When Re13Fe3 in Amm2 is calculated with MACE-MPA-0 (machine-learned potential) (remark: without LO-TO splitting), the highest-frequency Γ mode without LO–TO splitting is 188 cm-1.
When MgBeSi2As4 in I-4 (-3% biaxial strain in the (001) plane, other dimensions held) is calculated with LAK (remark: doubtful), the me* is 0.34 m_e.
When ordered Cd0.25Zn0.75O in P-4m2 is calculated with PBEsol, the bulk elastic modulus is 134 GPa.
When TlPbI2Br in Pmmm is calculated with PBEsol, the calculated bandgap energy is 0.73 eV.
We ran HSE06 on GaAl5P5Sb in P3m1 (on the lattice of GaAl5P5As) and found that its calculated bandgap energy is 0.32 eV.
When Ag3SO4F in P-43m (-3.6% (001) biaxial strain, out-of-plane dimension fixed) is calculated with TPSS, the calculated bandgap energy is 0.89 eV.
We ran PET-OMat-S (machine-learned potential) on CoPtNi in P3m1 (+3% (11-20) biaxial strain, out-of-plane dimension fixed) and found that its total energy per atom referenced to zero strain is 31.48 meV per atom and its mean in-plane stress (negative in compression) is 12.24 GPa.
When Sc2ZnSb4 in P-4m2 (+1.6% biaxial strain in the (001) plane) is calculated with r²SCAN (remark: doubtful: the k-mesh, or the interpolation on it, may be too coarse), the DOS near EF (about ±0.2 eV) is 0.322 states/eV per atom.
When SrB6 in Pm-3m (-1.5% uniaxial strain along [110]) is calculated with PBEsol, the total energy per atom referenced to zero strain is 1.621 meV per atom and the uniaxial stress (+ tensile, − compressive) is -3.312 GPa.
We ran HSE06 on aluminium titanate (Al2TiO5) in Pnnm (+3% (010) biaxial strain, out-of-plane dimension fixed) and found that its mean nearest-neighbour distance is 1.847 Å, its minimum first-shell coordination distance d_min of Ti is 1.783 Å and its distance from Ti to its farthest first-shell neighbor is 1.837 Å.
We ran HSE06 on SrCo4P3 in P4/mmm and found that its calculated bandgap energy is 0.00 eV.
We ran BLYP on NaInGa4Se8 in P-42m (in the CuInGa4Se8 lattice) and found that its calculated direct band gap is 0.611 eV.
We ran MS2 on a sheet of TaWS2Se2 and found that its DOS near EF (about ±0.2 eV) is 0.487 states/eV per atom.
We ran PET-OMat-S (machine-learned potential) on Ru3Co4Sn2 in P-3m1 (remark: not the ground state) and found that its elastic stiffness coefficient c44 is 35.95 GPa, its Poisson's ratio (Hill) is 0.382, its longitudinal sound speed in the polycrystalline material is 4.858 km s⁻¹, its isotropic aggregate VS is 2.120 km s⁻¹ and its θD from elastic constants is 295.3 K.
When ordered ZnSe0.5Te0.5 in Pmmn is calculated with rSCAN (remark: doubtful: it includes the strain energy of another functional's geometry), the E_form is -0.35 eV atom⁻¹.
When ordered Cd0.25Zn0.75Se in P-4m2 is calculated with PET-OMat-S (machine-learned potential), the GH is 23.76 GPa, the Young's modulus E in the Hill approximation is 61.96 GPa, the elastic stiffness coefficient c11 is 89.64 GPa, the elastic stiffness coefficient c12 is 24.68 GPa, the elastic stiffness coefficient c13 is 42.92 GPa and the elastic stiffness coefficient c33 is 74.06 GPa.